Calculated properties

Within r2SCAN on r2SCAN+rVV10 geometries, the adsorbed product of the step O-MoOCl3* + H → O-MoOCl2* + HCl (earlier: MoOCl4 binds at O-H and loses Cl as HCl) on SiO2(101) (α-cristobalite, single SiOH: 4.9 nm⁻²) (adsorbate coverage of 0.61 per nm²) (remark: the product may have lower forms) is found to have a ΔE_vac (adsorbate-covered minus adsorbate-free surface) of 0.41 eV.